DFT results

monoclinic Rb2PbS2 (P2_1/c, no. 14); DD-r²SCANH with spin-orbit coupling; excess of the least direct gap over the band gap by DD-r2SCANH 0.00 eV